1. trigonal MoW$_3$S$_4$Se$_4$ (No. 156), (0001) biaxial strain, ε = -3%: HSEsol computed band gap 1.29 eV